Simulation summary

crystal & case & method & remark & lowest single-hop migration barrier of N2 in charge state 0 [eV] \\
\hline
an interstitial N2 molecule in amorphous InGaZnO4 (cooled at 270 K/ps) & mean over sites beside voids & HSE06 (relaxed in HSE06) & a learned potential made the glass; not checked against measurements; a lower hop is often missed; one hop doesn't show how mobile it is & 1.93 \\